DFT results

Crystal	Symmetry	Case	Method	Remark	Result	measured
LiMg₃Rh₄Zn₄	Cm, No. 8	-	hybrid DFT (HSE06)	-	density of states within about 0.4 eV of the Fermi level 0.249 states/eV per atom	-
Sr2Ni3	P-3m1	(10-10) surface, 14.0 Å film	DFT (r2SCAN)	-	mean distance to the nearest neighbour 2.506 Å; distance between the film's outermost nuclei 12.80 Å; shortest distance between two atoms 2.340 Å	-
β-BiO₄Ta	-	substitutional Ir on the Ta site (Ir_Ta) (site 1 of 2), 1 out of 4	optB88-vdW	-	net spin moment of the cell 1.998 μB; largest spin moment on one atom 0.978 μB	-
CaGePt	P2₁/c, No. 14	substitutional Al on the Ge site (Al_Ge), 25% Al-doped	DFT (PBEsol)	-	density of states within about 0.4 eV of the Fermi level 0.345 states/eV per atom	-
Fe₇Ir(100) slab	I4/mmm, No. 139	10.1-Å-thick slab	hybrid DFT (HSE06)	-	net magnetic moment 2.72 μB/atom	-
H₃KO₂	P2₁/c, No. 14	-	hybrid DFT (HSE06)	-	lattice constant a 5.907 Å; lattice constant b 5.806 Å; lattice constant c 7.865 Å	-
rock-salt CaSe	-	-	DFT (PBEsol)	-	bulk modulus 52 GPa	bulk modulus = 49 GPa (NaCl type, mean cation polyhedral modulus, equals crystal's by symmetry)
Ni₃Pt(100) slab	I4/mmm, No. 139	9.0-Å-thick slab	hybrid DFT (HSE06)	doubtful: it includes the strain energy of another functional's geometry	surface energy 1.47 J/m2	-